Sr3LaAl8 in Pmma | DFT-r2SCAN | bulk modulus 51 GPa